Crystal & Space group & Functional & B_Reuss at 300 K at the r2SCAN+U level [GPa] \\
\hline
Fe3Be4Zn5Si6O24 & P1 & r2SCAN+U, Reuss's bound at 300 K & 129.7 \\